{"compound": "Ni2Zr3HfGe2Si2", "space_group": "Cm, #8", "method": "DFT-HSE06", "calculated band gap Eg [eV]": 0.00}
{"compound": "GaSCl", "space_group": "Amm2, #38", "method": "HSE06+D3", "average electron effective mass [m₀]": 0.33}